First-principles data

r2SCAN+rVV10 run on fluorinated bixbyite Y2O3(111) surface (3.1 bridging F/nm²), O atom (in C5HF6O2; bonded to C, and to Y of the surface; one of 2 alike) of reacted hexafluoroacetylacetone (enol) (split into C5HF6O2 (on Y) and H (on O)), adsorption density 0.52 nm⁻² (remark: other products may be lower) finished: bond length O-C = 1.24 Å, bond length O-Y (to the surface) = 2.40 Å, height above the adsorbate-free surface's top heavy atom = 0.8 Å
RPBE at r2SCAN's lattice run on 4H-SiC (space group P6_3mc), scandium–oxygen defect pair (Sc_{Si}–O_{i}), polytype 4H, total charge Q = -1, local symmetry Cs finished: bond length O-C (at the defect) = 1.414 Å
r2SCAN+rVV10 run on HfO2(-111) (monoclinic, hydroxylated, 2.3 terminal OH nm⁻² + 2.3 bridging OH nm⁻²), O atom (bonded to C, and to Hf of the surface) of intact adsorbed RuCpEt(CO)2, adsorption density 0.76 nm⁻² finished: bond length O-C = 1.17 Å, bond length O-Hf (to the surface) = 2.43 Å, height above the adsorbate-free surface's top heavy atom = 0.7 Å
r2SCAN+rVV10 run on Al2O3 (amorphous, 7.2 surface OH per nm²), O atom (in a molecule with no bond to the surface; bonded to C; one of 3 alike) of intact adsorbed tricarbonyl(1,3-cyclohexadiene)ruthenium, adsorption density 0.90 nm⁻² (remark: one small patch, and a learned potential made the glass; the surface is metastable, as it has a lower form) finished: bond length O-C = 1.15 Å, height above the adsorbate-free surface's top heavy atom = 0.2 Å
r2SCAN+rVV10 run on α-cristobalite SiO2(101) with 4.9 single silanols per nm², O atom (in C8H23OSb2Si2; bonded to C and Sb; accepting an H bond from O) of the adsorbed product of the step O-Sb(OEt)2* + Sb(SiMe3)3 → O-Sb(OEt)(Sb(SiMe3)2)* + SiMe3(OEt) (earlier: Sb(OEt)3 binds at O-H and loses OEt as EtOH), coverage 0.61 per nm² (remark: the product may have lower forms) finished: bond length O-C = 1.44 Å, bond length O-Sb = 1.99 Å, hydrogen-bond length from H to its acceptor (accepted from O) = 1.68 Å, height above the adsorbate-free surface's top heavy atom = 1.6 Å